Calculated properties

Calculations on half-Heusler AuMgSn with linear response in r2SCAN yield a λep of 0.31.
With r2SCAN, we obtain for HK2NbO4 (space group Cm) a high-frequency dielectric constant of 3.63, a lowest optical phonon frequency ω_opt(Γ) of 116 cm^-1, a wavenumber of the highest vibrational mode at the Brillouin zone center with TO–LO splitting of 3776 cm^-1 and an average frequency of the IR-active modes of 138 cm^-1.
Calculations on GeO6SbY (space group R3) with a calculation of effective masses (r2SCAN on HSE06's structure, without spin-orbit coupling) yield an average hole effective mass of 5.73 mₑ, an electron density-of-states effective mass of 0.46 mₑ, an electron effective mass in the lightest direction of 0.42 mₑ, a maximum directional electron effective mass of 0.59 mₑ, a vertical energy gap from the conduction band edge to the next band up of 2.39 eV and a hole DOS mass of 17.80 mₑ.
With r2SCAN+rVV10, we obtain for chalcopyrite silver gallium selenide (space group I-42d) an average electron effective mass of 0.11 mₑ.
With r2SCAN, we obtain for LiMgVO4 (space group Cmcm) a high-frequency dielectric constant of 3.41, a lowest optical phonon frequency ω_opt(Γ) of 116 cm^-1, a wavenumber of the highest vibrational mode at the Brillouin zone center with TO–LO splitting of 985 cm^-1, an ω_min of the polar optical modes of 193 cm^-1 and a static birefringence of 0.74.
Calculations on NaRe2O6 (space group Fm-3m) with r2SCAN yield a crystal density of 7.48 g cm⁻³, an E_hull (compound itself excluded from the hull) of 29 meV per atom, an E_coh of 5.53 eV per atom and a density of states at the Fermi level of 0.25 per eV per atom.
With HSE06, we obtain for lead fluoroiodide (space group Pnma) a calculated bandgap energy of 3.61 eV.
With r2SCAN+rVV10, we obtain for Sb3Sn4 (space group Cmmm) a total magnetic moment per atom of 0.00 μB per atom.
With r2SCAN, we obtain for Ag3Br2RbSe (space group Cmme) a crystal density of 5.30 g cm⁻³, an E_hull (compound itself excluded from the hull) of 91 meV per atom and an E_coh of 2.75 eV per atom.
Calculations on ScBi (space group P63/mmc) with r2SCAN+rVV10 yield a crystal density of 7.73 g cm⁻³, an E_hull (compound itself excluded from the hull) of -187 meV per atom, an E_coh of 4.24 eV per atom and a density of states at the Fermi level of 0.20 per eV per atom.
With r2SCAN, we obtain for C3Ca2SSr (space group P21/m) (spin-paired calculation) a volume of 18.4 Å^3/atom.
With r2SCAN, we obtain for F6LuRb3 (space group C2/c) a formation energy from the elements of -3.55 eV per atom.
Calculations on CaF6Rb2Sn (space group R-3) with a symmetry test for piezoelectricity yield a highest thin-film figure of merit for energy harvesting (e31,f²/ε) of 0.0 GPa, a hydrostatic piezoelectric coefficient dh of 0.0 pC/N, a highest piezoelectric charge constant in shear of 0.0 pC/N and a largest squared coupling factor of the thickness-shear mode of 0.0 %.
Calculations on LiBaLuS3 (space group Cmcm) with HSE06+D3 yield a calculated bandgap energy of 2.58 eV.
Calculations on CrTe4Ti2 (space group C2/m) with r2SCAN+rVV10 yield a max. atomic moment of 3.59 μB, a net magnetization of 0.40 T, an unsigned degree of spin polarisation at EF of 99 % and an energy advantage of parallel spin alignment over the best alternative arrangement of 16 meV per magnetic atom.
With r2SCAN+rVV10 with independent particles and HSE06's gap, we obtain for K3Se4Ta (space group Pnma) an optical absorption coefficient α at 589 nm of 0.00 per μm.
Calculations on Na2O (space group Fm-3m) with r2SCAN yield a formation energy from the elements of -1.34 eV per atom. In the lab, it shows a formation enthalpy of -99.4 kcal/mol (anti-fluorite, 298 K).
Calculations on mercury (space group P6/mmm) (spin-paired calculation) with r2SCAN+rVV10 yield a crystal density of 13.28 g cm⁻³, an E_coh of 0.75 eV per atom and a density of states at the Fermi level of 0.275 per eV per atom. Experiment gives Hg (rhombohedral, R-3m) a density of 14.3 g/cm³. Experiment gives Hg (solid, R-3m) a cohesive energy of 15.4 kcal/mol, or 0.668 eV per atom.
With PET-MAD, we obtain for CrB-type niobium monoboride (temperature: 1200) a mean linear thermal expansion coefficient from 300 to 1200 K by molecular dynamics with a universal interatomic potential of 7.4 ppm/°C and a difference between the highest and lowest axial thermal expansion coefficients over 300–1200 K from molecular dynamics with a universal machine-learning potential of 3.2 ppm/°C.
Calculations on KCu2VSe4 (space group Ama2) with r2SCAN yield a largest principal effective mass of holes of 1.882 mₑ, a splitting between the top two valence bands at the VBM of 0.20 eV and a Nv*K* (electrons) of 1.5.
With r2SCAN+D4, we obtain for O3SbSc (space group R-3) (remark: without LO-TO splitting) a highest optical phonon frequency at Γ of 747 cm^-1.
Calculations on O4S2Zn2 (space group P21) with r2SCAN yield a largest principal effective mass of holes of 9.01 mₑ, a splitting between the top two valence bands at the VBM of 0.25 eV, a closest approach in energy of the next band to the lowest conduction band in the vicinity of the CBM of 0.41 eV and a minimum VB1–VB2 splitting over states near the VBM of 0.06 eV.
Calculations on Ti2IrB2 (space group Cmmm) with r2SCAN yield a total magnetic moment per atom of 0.00 μB per atom.
Calculations on BiInSe2 (space group R-3m) with HSE06 yield a calculated bandgap energy of 0.00 eV.